Simulation summary

* Cu4TeSe5 (Pmmn), neutral Te-site vacancy (V_Te), simulation box of 40 atoms: r²SCAN density of electronic states g(E) within roughly 0.4 eV on either side of the Fermi level 0.524 states/eV per atom
* Mn2Au9Ag (P4/mmm), neutral Mn-on-Au antisite (site 1 of 4), 24-atom cell: SOGGA (remark: not the ground state) density of electronic states g(E) within roughly 0.4 eV on either side of the Fermi level 0.438 states/eV per atom, spin polarization ratio near the Fermi energy -33.37 %, M_tot per cell 22.36 μB, largest atomic spin magnetic moment 4.118 μB
* BaPd4SnP2 (P4/mmm): HSE03 density of electronic states g(E) within roughly 0.4 eV on either side of the Fermi level 0.475 states/eV per atom
* Rh4MgCa2As3 (P-4m2): rMS-RPBEl density of electronic states g(E) within roughly 0.4 eV on either side of the Fermi level 0.498 states/eV per atom
* Sc3Y2SiTe5 (C2/m): rev-vdW-DF2 density of electronic states g(E) within roughly 0.4 eV on either side of the Fermi level 0.300 states/eV per atom
* Cr3Si-type PtMo3, Ni-for-Pt substitution (Ni_Pt), 1-in-8 replacement: r2SCAN+rVV10 density of electronic states g(E) within roughly 0.4 eV on either side of the Fermi level 0.961 states/eV per atom
* In3NAsSb (Cm), neutral N-site vacancy (V_N), simulation box of 36 atoms: r²SCAN density of electronic states g(E) within roughly 0.4 eV on either side of the Fermi level 0.165 states/eV per atom
* AgPtZrMg (F-43m), Ta-for-Zr substitution (Ta_Zr), 1-in-8 replacement: BEEF-vdW density of electronic states g(E) within roughly 0.4 eV on either side of the Fermi level 0.639 states/eV per atom
* AlFe2Ti (P4/mmm), Cd-for-Al substitution (Cd_Al), 12.5% Cd doping: r²SCAN (remark: doubtful: the cell isn't fully relaxed) density of electronic states g(E) within roughly 0.4 eV on either side of the Fermi level 0.753 states/eV per atom, spin polarization ratio near the Fermi energy -33.17 %, M_tot per cell 20.11 μB, largest atomic spin magnetic moment 2.087 μB
* Sn4InPd3Sr2 (P-4m2), neutral In self-interstitial (In_i), simulation box of 30 atoms: HSE density of electronic states g(E) within roughly 0.4 eV on either side of the Fermi level 0.305 states/eV per atom
* In2IrSr2 (C2/m): HSE density of electronic states g(E) within roughly 0.4 eV on either side of the Fermi level 0.521 states/eV per atom
* InPt2ScSr (I-4m2), Hg-for-In substitution (Hg_In), 1-in-5 replacement: r²SCAN density of electronic states g(E) within roughly 0.4 eV on either side of the Fermi level 0.607 states/eV per atom
* NiO2F (C222_1), neutral O self-interstitial (O_i), simulation box of 32 atoms: GGA-PBEsol (remark: doubtful) density of electronic states g(E) within roughly 0.4 eV on either side of the Fermi level 0.394 states/eV per atom, spin polarization ratio near the Fermi energy -0.51 %, M_tot per cell 0.420 μB, largest atomic spin magnetic moment 0.812 μB
* Pt2B (P6_3/mmc), Sc-for-Pt substitution (Sc_Pt), 1-in-16 replacement: GGA-PBEsol density of electronic states g(E) within roughly 0.4 eV on either side of the Fermi level 0.401 states/eV per atom
* D022 niobium trialuminide, Be-for-Al substitution (Be_Al) (site 1 of 2), 16.7% Be doping: HISS density of electronic states g(E) within roughly 0.4 eV on either side of the Fermi level 0.235 states/eV per atom
* AlNi4La2P3 (P-4m2): DFT-LDA density of electronic states g(E) within roughly 0.4 eV on either side of the Fermi level 0.562 states/eV per atom
* Hf3Ir2Au3 (P-62m), Cd substituting for Au, 1 in 9: r²SCAN (remark: doubtful) density of electronic states g(E) within roughly 0.4 eV on either side of the Fermi level 0.452 states/eV per atom
* Mo3Ti5N4 (Pmm2), Bi-for-Mo substitution (Bi_Mo) (site 1 of 3), 1-in-6 replacement: TM density of electronic states g(E) within roughly 0.4 eV on either side of the Fermi level 0.638 states/eV per atom
* FeAl6 (Cmcm): DFT-LDA density of electronic states g(E) within roughly 0.4 eV on either side of the Fermi level 0.342 states/eV per atom
* Ga6NAs4Sb (Cm), neutral As-site vacancy (V_As) (site 4 of 4), simulation box of 36 atoms: r2SCAN+SOC density of electronic states g(E) within roughly 0.4 eV on either side of the Fermi level 0.126 states/eV per atom
* AgAu3Pd3 (P6_3/m): BEEF-vdW density of electronic states g(E) within roughly 0.4 eV on either side of the Fermi level 0.656 states/eV per atom
* Y4P4Te3Se (Cm): BLYP density of electronic states g(E) within roughly 0.4 eV on either side of the Fermi level 0.254 states/eV per atom
* ZnMg7 (P-6m2), neutral Mg-on-Zn antisite defect (Mg_Zn), simulation box of 48 atoms: GGA-PBEsol (remark: doubtful) density of electronic states g(E) within roughly 0.4 eV on either side of the Fermi level 0.339 states/eV per atom
* VZn3Ga3 (R-3m), Ni substituting for Zn, 1 in 12: AM05 density of electronic states g(E) within roughly 0.4 eV on either side of the Fermi level 0.283 states/eV per atom
* AlZnY2 (Amm2): r2SCAN+D3(BJ) density of electronic states g(E) within roughly 0.4 eV on either side of the Fermi level 0.878 states/eV per atom
* In5CN4 (I4/m): r²SCAN density of electronic states g(E) within roughly 0.4 eV on either side of the Fermi level 0.391 states/eV per atom
* Al2Ga4Ca3 (C2/m), neutral Ca-site vacancy (V_Ca) (12-fold site), simulation box of 27 atoms: HISS density of electronic states g(E) within roughly 0.4 eV on either side of the Fermi level 0.281 states/eV per atom
* MoPt2Ge3 (Pmc21), neutral Ge vacancy (next to 2 Ge, 2 Mo and 4 Pt), 24-atom cell: HSE density of electronic states g(E) within roughly 0.4 eV on either side of the Fermi level 0.273 states/eV per atom
* W2Nb2S5Te3 (Cm): DFT-LDA density of electronic states g(E) within roughly 0.4 eV on either side of the Fermi level 0.462 states/eV per atom
* AlCuPt2 (P4/mmm), Si-for-Al substitution (Si_Al), 12.5% Si doping: optB88-vdW (remark: doubtful: the k-mesh, or the interpolation on it, may be too coarse) density of electronic states g(E) within roughly 0.4 eV on either side of the Fermi level 0.209 states/eV per atom
* NiBa2SbO6 (Fm-3m): BLYP density of electronic states g(E) within roughly 0.4 eV on either side of the Fermi level 0.384 states/eV per atom
* Ni15CoFe4 (P4/mmm): MS-B86bl density of electronic states g(E) within roughly 0.4 eV on either side of the Fermi level 0.768 states/eV per atom, spin polarization ratio near the Fermi energy -62.75 %, largest atomic spin magnetic moment 3.065 μB